First-principles data

monoclinic hafnium dioxide, fluorine substituting for oxygen complexed with indium substituting for hafnium, charge +1, spin 1/2, on the O site with 3 Hf at a mean 2.08 Å, about C1 symmetry, nucleus: In with 6 O at 2.09 to 2.31 Å and 1 F at 2.38 Å, part of the defect, 2.2 Å from the atom with the most spin | DD-PBE0 on HSE06 geometries | e²Qq/h of ¹¹⁵In 115 MHz | Voronoi atomic spin population ρ -0.004 electrons
amorphous Ga-Zn oxide (Ga:Zn = 1:2), Ga atom (bonded to 4 O; 3.43 Å from the defect) at interstitial H (charge -1; as a hydroxyl; nearest metals Zn at 2.4 Å, Zn at 2.4 Å, Ga at 2.5 Å, Zn at 2.9 Å and Zn at 3.1 Å) | HSE06 on r²SCAN geometries (remark: such values missed their lab check; a learned potential made the glass; metals trap two of the electrons, and in HSE06 such forms are almost never as stable as charge +1; includes a lasting rearrangement of the glass) | ⁷¹Ga QCC (C_Q) -11.5 MHz
monoclinic zirconium oxide (space group P21/c, No. 14), manganese substituting for zirconium, charge -2, spin 5/2, about C1 symmetry, nucleus: Mn with 7 O at 2.09 to 2.45 Å, part of the defect and with the most spin | DD-PBE0 on HSE06 geometries (remark: transition-metal guests' couplings missed their lab check; the orbital term is left out, and may be large) | isotropic hyperfine constant a of ⁵⁵Mn -164 MHz | uniaxial hyperfine parameter b of manganese-55 (defined by A∥ = a + 2b) -0.75 MHz
splitting of chemisorbed HCl into chlorine and hydrogen adatoms on Rh(211) pre-covered by chlorine at 5.6 atoms/nm², supercell area of 1.07 nm² | harmonic transition-state theory on optB88-vdW//rev-vdW-DF2 (remark: the same calculation in rev-vdW-DF2 missed its lab check on clean surfaces' barriers) | log10 of the forward rate constant in s⁻¹ at 200 °C 12.4 | log10 of the forward rate constant in s⁻¹ at 300 °C 12.4 | log10 of the forward rate constant in s⁻¹ at 400 °C 12.5 | lg(k_rev/s⁻¹) at 300 °C, site-normalised, unit coverages 8.6